Simulation summary

## defect complex V_O + 2 F near the heterointerface of an amorphous Al2O3 film on amorphous InGaZnO4, 1.6 Å into the amorphous InGaZnO4 from interface 2
r2SCAN results
remark: one site in one model; includes a wider rearrangement of the stack; a lower structure may be missing; its depth differs with its charge; not checked against measurements
binding energy (positive if bound) relative to 2 separate atoms of interstitial F 6.3 Å into the amorphous InGaZnO4 (Fermi level at the VBM of amorphous InGaZnO4): 1.22 eV